First-principles data

monoclinic AgPd<sub>5</sub> (C2/m)
functional: r2SCAN+SOC
N(E) within ~0.2 eV of E<sub>F</sub>: 1.582 states/eV per atom

tetragonal Mo<sub>2</sub>Ni (I4/mcm), +1.6% equibiaxial strain in (001)
functional: WC
N(E) within ~0.2 eV of E<sub>F</sub>: 1.073 states/eV per atom

trigonal Al<sub>6</sub>CoCu<sub>2</sub>Ir (P3m1)
functional: LAK
N(E) within ~0.2 eV of E<sub>F</sub>: 0.229 states/eV per atom

tetragonal Ge<sub>2</sub>RuZr<sub>2</sub> (P4/mbm), -1% [110] uniaxial strain
functional: r2SCAN
N(E) within ~0.2 eV of E<sub>F</sub>: 0.301 states/eV per atom
elastic strain energy: 1.485 meV per atom
applied uniaxial stress (σ > 0 for tension): -2.725 GPa

Ag2CuPbSe4 (I-4)
functional: PBEsol
N(E) within ~0.2 eV of E<sub>F</sub>: 0.518 states/eV per atom

rhombohedral F<sub>6</sub>Re (R-3), at 4 GPa
functional: rVV10
N(E) within ~0.2 eV of E<sub>F</sub>: 0.958 states/eV per atom
spin polarisation of the electronic states near the Fermi level: 99.94 %
maximum local spin moment: 0.543 μB

CeCo3B2 (P6/mmm), +1% biaxial strain in the (0001) plane
functional: r2SCAN
N(E) within ~0.2 eV of E<sub>F</sub>: 0.524 states/eV per atom
elastic strain energy: 1.955 meV per atom
mean biaxial stress (tension positive): 2.872 GPa

hexagonal Cd<sub>3</sub>Ga<sub>3</sub>Ge<sub>2</sub>Pt (P-62m), at 6 GPa
functional: LAK
remark: doubtful
N(E) within ~0.2 eV of E<sub>F</sub>: 0.324 states/eV per atom

tetragonal CuPt<sub>3</sub>Rh (I4mm)
functional: LAK
N(E) within ~0.2 eV of E<sub>F</sub>: 0.655 states/eV per atom

Co2Pt2Cu3 (C2/m)
functional: r2SCAN
N(E) within ~0.2 eV of E<sub>F</sub>: 0.606 states/eV per atom
spin polarisation of the electronic states near the Fermi level: -47.93 %
maximum local spin moment: 2.059 μB

trigonal N<sub>2</sub>Sc<sub>3</sub>Sn<sub>2</sub>Ti (P3m1), -1.6% equibiaxial strain in (0001)
functional: r2SCAN
N(E) within ~0.2 eV of E<sub>F</sub>: 0.368 states/eV per atom
elastic strain energy: 7.489 meV per atom
mean biaxial stress (tension positive): -4.807 GPa

tetragonal BrCl<sub>5</sub>Cs<sub>2</sub>KW (I4mm)
functional: BLYP
N(E) within ~0.2 eV of E<sub>F</sub>: 1.492 states/eV per atom

hexagonal FeSe (P6<sub>3</sub>/mmc)
functional: LDA
remark: doubtful: it relaxed to a cell whose proportions differ from the given one's by over 8%
N(E) within ~0.2 eV of E<sub>F</sub>: 1.211 states/eV per atom
average electron speed at the Fermi level: 2.383 10⁵ m/s
maximum local spin moment: 0.000 μB

monoclinic Pt<sub>6</sub>SnSr<sub>2</sub> (C2/m)
functional: SOGGA11
N(E) within ~0.2 eV of E<sub>F</sub>: 0.410 states/eV per atom

LaGaAsBi (C2221), on the lattice of LaGaSbBi
functional: r2SCAN-L
remark: doubtful
N(E) within ~0.2 eV of E<sub>F</sub>: 0.065 states/eV per atom

rhombohedral Pt<sub>3</sub>Te<sub>2</sub> (R32)
functional: HSE06
N(E) within ~0.2 eV of E<sub>F</sub>: 0.253 states/eV per atom

Sr2Zn4Ga3Sn (P-4m2), at 6 GPa
functional: MN15-L
N(E) within ~0.2 eV of E<sub>F</sub>: 0.317 states/eV per atom

orthorhombic TbPtC2 (terbium platinum carbide) (Amm2, orthorhombic), ε_[100] = +2%, uniaxial
functional: HSE06
N(E) within ~0.2 eV of E<sub>F</sub>: 0.193 states/eV per atom
spin polarisation of the electronic states near the Fermi level: 14.25 %
maximum local spin moment: 6.032 μB

Gd2C (R-3m), -2% uniaxial strain along [0001]
functional: r2SCAN
N(E) within ~0.2 eV of E<sub>F</sub>: 0.471 states/eV per atom
average electron speed at the Fermi level: 3.323 10⁵ m/s
spin polarisation of the electronic states near the Fermi level: 7.06 %
maximum local spin moment: 7.187 μB
elastic strain energy: 2.027 meV per atom
applied uniaxial stress (σ > 0 for tension): -1.144 GPa

La2BiAs (P4/mmm)
functional: PBEsol
N(E) within ~0.2 eV of E<sub>F</sub>: 0.118 states/eV per atom

LaO3 (Cmcm)
functional: r2SCAN
N(E) within ~0.2 eV of E<sub>F</sub>: 0.201 states/eV per atom

triclinic CaCu<sub>4</sub>Mg<sub>4</sub>Sr (P-1)
functional: HSE06
N(E) within ~0.2 eV of E<sub>F</sub>: 0.413 states/eV per atom

rhombohedral CSi<sub>8</sub>Sn (R3m), -1.6% [11-20] uniaxial strain
functional: LDA
N(E) within ~0.2 eV of E<sub>F</sub>: 0.116 states/eV per atom

YbNi2As2 (I4/mmm), +2% biaxial strain in the (100) plane
functional: r2SCAN
remark: doubtful: the average over energy may be far from the value at the Fermi level itself, and can even change the other way
N(E) within ~0.2 eV of E<sub>F</sub>: 0.877 states/eV per atom